crystal  space group  system  method  result
rhombohedral Ga₂HfSe₄  R3m, rhombohedral  -  the study of doping limits (r2SCAN+rVV10, against HSE06's band edges)  n-type pinning energy below the CBM -1.28 eV
(010)-oriented orthorhombic Tm₃Pt₂Ga₉ surface  Immm, orthorhombic  -  r2SCAN  specific surface energy 1.20 J/m²
cubic Cu₄Al₆P₁₆S  Fd3̄m, cubic  -  r2SCAN+rVV10  ΔEf -0.35 eV/atom
orthorhombic potassium trichlorostannate  P2₁2₁2₁, orthorhombic  -  HSE06  calculated band gap 4.10 eV
Cs4RbLi4Te4  I4/mmm  -  r2SCAN+rVV10  volume 38.5 Å3/atom
(0001)-oriented trigonal CsSc₃Th₂Se₆ surface  P3̄m1, trigonal  -  r2SCAN  vacuum work function 1.87 eV
KYZnTe3  Cmcm  neutral Te vacancy  r2SCAN+rVV10  vacancy-induced Δμ_tot 0.00 Bohr magnetons
HfZrSe4  P2/m  -  rev-vdW-DF2  volume 25.0 Å3/atom